compound, system, functional, remark, result
the aqueous equilibrium [NbOF3(H2O)2] ⇌ [NbOF3(OH)(H2O)]⁻ + H⁺, -, r²SCAN-D4/SMD//B3LYP-D4 with 12 explicit outer waters, the same calculation in ωB97M-V/SMD missed its lab check; the method's mean absolute error on like measurements is 2.6 log units, "dissociation constant (pKa, 25 °C) 1.5"
aqueous-phase conversion of [Cu(NO₃)(H₂O)₅]⁺ to [Cu(NO₃)(OH)(H₂O)₃] with release of H₂O and H⁺, "ligand, in any protonation state: nitrate", ωB97M-V/C-PCM//B3LYP-D4 with no outer waters and a literature proton hydration energy, the same calculation in ωB97M-V/SMD missed its lab check, "dissociation constant (pKa, 25 °C) 3.1"
acid dissociation [VO(O₂)(OH)(H₂O)₂] ⇌ [VO(O₂)(OH)₂]⁻ + H₂O + H⁺ in aqueous solution, "ligand, in any protonation state: peroxide", r²SCAN-D4/SMD//B3LYP-D4 with 12 explicit outer waters, the same calculation in ωB97M-V/SMD missed its lab check; the method's mean absolute error on like measurements is 2.6 log units, "dissociation constant (pKa, 25 °C) 1.4"
formation of neutral [VO(O₂)(OH)(H₂O)₃] and H⁺ from the [VO(O₂)(H₂O)₄]⁺ cation in water, "ligand, in any protonation state: peroxide", DLPNO-CCSD(T)/CBS//B3LYP-D4 plus ωB97M-V/SMD solvation with no outer waters and a literature proton hydration energy, the same calculation in ωB97M-V/SMD missed its lab check; the method's mean absolute error on like measurements is 4.4 log units, "dissociation constant (pKa, 25 °C) 4.3"
loss of H⁺ from [Pd(C₂H₃N₃)(H₂O)₃]²⁺ to form [Pd(C₂H₃N₃)(OH)(H₂O)₂]⁺ in aqueous solution, "ligand, in any protonation state: 1,2,4-triazole", r²SCAN-D4/SMD//B3LYP-D4 with 12 explicit outer waters, the same calculation in ωB97M-V/SMD missed its lab check; the method's mean absolute error on like measurements is 2.6 log units, "dissociation constant (pKa, 25 °C) 3.1"
aqueous-phase deprotonation [CeF(H₂O)₇]³⁺ → [CeF(OH)(H₂O)₆]²⁺ + H⁺, -, LC-ωPBE-D3(BJ)/SMD//B3LYP-D4 with no outer waters and a literature proton hydration energy, the same calculation in ωB97M-V/SMD missed its lab check; the method's mean absolute error on like measurements is 4.1 log units, "dissociation constant (pKa, 25 °C) -5.2"
aqueous-phase conversion of [CoCl(H₂O)₅]⁺ to [CoCl(OH)(H₂O)₃] with release of H₂O and H⁺, -, LC-ωPBE-D3(BJ)/SMD//B3LYP-D4 with no outer waters and a literature proton hydration energy, the same calculation in ωB97M-V/SMD missed its lab check; the method's mean absolute error on like measurements is 4.1 log units, "dissociation constant (pKa, 25 °C) 9.9"
aqueous-phase deprotonation [Ti(H₂O)₆]³⁺ → [Ti(OH)(H₂O)₅]²⁺ + H⁺, -, ωB97M-V/SMD//B3LYP-D4 with no outer waters and a literature proton hydration energy, this method missed its lab check; the method's mean absolute error on like measurements is 4.1 log units, "dissociation constant (pKa, 25 °C) -7.2; standard reaction Gibbs energy at 25 °C -41.3 kJ mol⁻¹"
the aqueous equilibrium C5H12NO2S⁺ ⇌ C5H11NO2S + H⁺, "ligand, in any protonation state: L-methioninate", r²SCAN-D4/SMD//B3LYP-D4 with no outer waters and a literature proton hydration energy, the same calculation in ωB97M-V/SMD missed its lab check; the method's mean absolute error on like measurements is 3.4 log units, "dissociation constant (pKa, 25 °C) 2.0"
loss of H⁺ from [CeCl(H₂O)₇]²⁺ to form [CeCl(OH)(H₂O)₆]⁺ in aqueous solution, -, r²SCAN-D4/SMD//B3LYP-D4 with no outer waters and a literature proton hydration energy, "the same calculation in ωB97M-V/SMD missed its lab check; the method's mean absolute error on like measurements is 4.0 log units; Ce's f orbital was held fixed, which can move it by several kJ/mol", "dissociation constant (pKa, 25 °C) 7.7"
deprotonation of [Hf(C₂H₃O₂)(OH)₃(H₂O)₂] to [Hf(C₂H₃O₂)(OH)₄(H₂O)]⁻ and H⁺ in aqueous solution, "ligand, in any protonation state: acetate", PBE0-D3(BJ)/SMD//B3LYP-D4 with no outer waters and a literature proton hydration energy, the same calculation in ωB97M-V/SMD missed its lab check; the method's mean absolute error on like measurements is 4.1 log units, "dissociation constant (pKa, 25 °C) 8.9"
the aqueous equilibrium [RuO4] + H2O ⇌ [RuO4(OH)]⁻ + H⁺, -, r²SCAN-D4/SMD//B3LYP-D4 with 12 explicit outer waters, the same calculation in ωB97M-V/SMD missed its lab check; the method's mean absolute error on like measurements is 2.6 log units; a relaxation didn't converge, "dissociation constant (pKa, 25 °C) 11.9"
aqueous-phase conversion of [Cu(C₂H₇O₇P₂)(H₂O)₄]⁺ to [Cu(C₂H₆O₇P₂)(H₂O)₃] with release of H₂O and H⁺, "ligand, in any protonation state: 1-hydroxyethane-1,1-diphosphonate", ωB97M-V/SMD//B3LYP-D4 with no outer waters and a literature proton hydration energy, this method missed its lab check; the method's mean absolute error on like measurements is 4.1 log units, "dissociation constant (pKa, 25 °C) -5.9; standard reaction Gibbs energy at 25 °C -33.6 kJ mol⁻¹"
loss of H⁺ from [Ge(H₂O)₄]²⁺ to form [Ge(OH)(H₂O)₃]⁺ in aqueous solution, -, PBE0-D3(BJ)/SMD//B3LYP-D4 with no outer waters and a literature proton hydration energy, the same calculation in ωB97M-V/SMD missed its lab check; the method's mean absolute error on like measurements is 4.1 log units, "dissociation constant (pKa, 25 °C) -7.3"
dissociation C₂H₃N₃ ⇌ C₂H₂N₃⁻ + H⁺ in water, "ligand, in any protonation state: 1,2,4-triazole", r²SCAN-D4/SMD//B3LYP-D4 with 12 explicit outer waters, the method's mean absolute error on like measurements is 2.0 log units, "dissociation constant (pKa, 25 °C) 8.2"
deprotonation of [WO(O₂)₂(H₂O)₂] to [WO(O₂)₂(OH)(H₂O)]⁻ and H⁺ in aqueous solution, "ligand, in any protonation state: peroxide", ωB97M-V/C-PCM//B3LYP-D4 with no outer waters and a literature proton hydration energy, the same calculation in ωB97M-V/SMD missed its lab check, "dissociation constant (pKa, 25 °C) -7.1"
loss of H⁺ from [Cu(NH₃)₃(H₂O)₂]²⁺ to form [Cu(NH₃)₃(OH)(H₂O)]⁺ in aqueous solution, -, PBE0-D3(BJ)/SMD//B3LYP-D4 with 12 explicit outer waters, the same calculation in ωB97M-V/SMD missed its lab check; the method's mean absolute error on like measurements is 2.2 log units, "dissociation constant (pKa, 25 °C) 7.0"
loss of H⁺ from [Sn(OH)₅(H₂O)]⁻ to give [Sn(OH)₆]²⁻ in aqueous solution, -, DLPNO-CCSD(T)/CBS//B3LYP-D4 plus ωB97M-V/SMD solvation with no outer waters and a literature proton hydration energy, the same calculation in ωB97M-V/SMD missed its lab check; the method's mean absolute error on like measurements is 4.4 log units, "dissociation constant (pKa, 25 °C) 12.3"
the aqueous equilibrium C5H2F6O2 ⇌ C5HF6O2⁻ + H⁺, "ligand, in any protonation state: hexafluoroacetylacetonate", ωB97M-V/SMD//B3LYP-D4 with 12 explicit outer waters, the method's mean absolute error on like measurements is 1.1 log units, "dissociation constant (pKa, 25 °C) -2.1; standard reaction Gibbs energy at 25 °C -12.1 kJ mol⁻¹"
deprotonation of [Ir(OH)₄(H₂O)₂] to [Ir(OH)₅(H₂O)]⁻ and H⁺ in aqueous solution, -, ωB97M-V/SMD//B3LYP-D4 with 12 explicit outer waters, this method missed its lab check; the method's mean absolute error on like measurements is 1.6 log units, "dissociation constant (pKa, 25 °C) 6.2; standard reaction Gibbs energy at 25 °C 35.4 kJ mol⁻¹"
aqueous deprotonation C₃H₅O₃⁻ → C₃H₄O₃²⁻ + H⁺, "ligand, in any protonation state: L-lactate", ωB97M-V/C-PCM//B3LYP-D4 with no outer waters and a literature proton hydration energy, the same calculation in ωB97M-V/SMD missed its lab check, "dissociation constant (pKa, 25 °C) 33.6"
aqueous reaction of [GeCl₃(OH)₂]⁻ with H₂O to give [GeCl₃(OH)₃]²⁻ and H⁺, -, PBE0-D3(BJ)/SMD//B3LYP-D4 with no outer waters and a literature proton hydration energy, the same calculation in ωB97M-V/SMD missed its lab check; the method's mean absolute error on like measurements is 4.1 log units, "dissociation constant (pKa, 25 °C) 14.7"
aqueous equilibrium [SiF2(OH)3]⁻ ⇌ [SiO2F2]²⁻ + H2O + H⁺, -, LC-ωPBE-D3(BJ)/SMD//B3LYP-D4 with no outer waters and a literature proton hydration energy, the same calculation in ωB97M-V/SMD missed its lab check; the method's mean absolute error on like measurements is 4.1 log units, "dissociation constant (pKa, 25 °C) 26.0"
the aqueous equilibrium [Pd(OH)4(H2O)2] ⇌ [Pd(OH)5(H2O)]⁻ + H⁺, -, DLPNO-CCSD(T)/CBS//B3LYP-D4 plus ωB97M-V/SMD solvation with no outer waters and a literature proton hydration energy, the same calculation in ωB97M-V/SMD missed its lab check; the method's mean absolute error on like measurements is 4.4 log units, "dissociation constant (pKa, 25 °C) 7.6"
loss of H⁺ from [WO₂F₂(OH)(H₂O)]⁻ to give [WO₂F₂(OH)₂]²⁻ in aqueous solution, -, ωB97M-V/C-PCM//B3LYP-D4 with no outer waters and a literature proton hydration energy, the same calculation in ωB97M-V/SMD missed its lab check, "dissociation constant (pKa, 25 °C) 10.7"
solution-phase equilibrium [La(OH)(H₂O)₇]²⁺ ⇌ [La(OH)₂(H₂O)₅]⁺ + H⁺ + H₂O (solvent: water), -, ωB97M-V/C-PCM//B3LYP-D4 with no outer waters and a literature proton hydration energy, the same calculation in ωB97M-V/SMD missed its lab check, "dissociation constant (pKa, 25 °C) 9.7"
acid dissociation [Mn(OH)₂(H₂O)₄] ⇌ [Mn(OH)₃(H₂O)₂]⁻ + H₂O + H⁺ in aqueous solution, -, PBE0-D3(BJ)/SMD//B3LYP-D4 with 12 explicit outer waters, the same calculation in ωB97M-V/SMD missed its lab check; the method's mean absolute error on like measurements is 2.2 log units, "dissociation constant (pKa, 25 °C) 10.3"
the aqueous equilibrium [NiF3(H2O)3]⁻ ⇌ [NiF3(OH)(H2O)2]²⁻ + H⁺, -, r²SCAN-D4/SMD//B3LYP-D4 with no outer waters and a literature proton hydration energy, the same calculation in ωB97M-V/SMD missed its lab check; the method's mean absolute error on like measurements is 4.0 log units; a species may have a lower form, "dissociation constant (pKa, 25 °C) 16.6"
loss of H⁺ from [TiCl(OH)(H₂O)₄]²⁺ to form [TiOCl(H₂O)₄]⁺ in aqueous solution, -, DLPNO-CCSD(T)/CBS//B3LYP-D4 plus ωB97M-V/SMD solvation with no outer waters and a literature proton hydration energy, the same calculation in ωB97M-V/SMD missed its lab check; the method's mean absolute error on like measurements is 4.4 log units, "dissociation constant (pKa, 25 °C) -16.3"
deprotonation of [NbOCl₂(OH)(H₂O)₂] to [NbOCl₂(OH)₂(H₂O)]⁻ and H⁺ in aqueous solution, -, DLPNO-CCSD(T)/CBS//B3LYP-D4 plus ωB97M-V/SMD solvation with no outer waters and a literature proton hydration energy, the same calculation in ωB97M-V/SMD missed its lab check; the method's mean absolute error on like measurements is 4.4 log units, "dissociation constant (pKa, 25 °C) 3.0"
the aqueous equilibrium [Sb(C6H4O2)(OH)(H2O)] ⇌ [Sb(C6H4O2)(OH)2]⁻ + H⁺, "ligand, in any protonation state: catecholate", PBE0-D3(BJ)/SMD//B3LYP-D4 with no outer waters and a literature proton hydration energy, the same calculation in ωB97M-V/SMD missed its lab check; the method's mean absolute error on like measurements is 4.1 log units, "dissociation constant (pKa, 25 °C) 8.9"
loss of H⁺ from [Cu(OH)₃(H₂O)]⁻ to give [Cu(OH)₄]²⁻ in aqueous solution, -, r²SCAN-D4/SMD//B3LYP-D4 with no outer waters and a literature proton hydration energy, the same calculation in ωB97M-V/SMD missed its lab check; the method's mean absolute error on like measurements is 4.0 log units, "dissociation constant (pKa, 25 °C) 16.5"